[transition-state theory on ωB97M-V//r2SCAN+rVV10 with a CCSD(T) cluster correction] α-cristobalite SiO2(101) with 4.9 single silanols per nm², reaction O-GaEt2* + H2O → O-GaEt(OH)* + C2H6 (co-reactant's ligand exchange; following O-H* + GaEt3 → O-GaEt2* + C2H6; the grafted Ga is bonded to one O and one OH of the surface), 1.63 nm² cell (remark: r2SCAN+rVV10 missed its lab check on barriers): log10[k(400 °C)/s⁻¹], starting from the adsorbed state = 2.3